compound  space group  system  functional  EA [eV]
HgZn₂Se₃  Cc, No. 9  (010)-oriented surface, 18.5-Å-thick slab  HSE03  4.4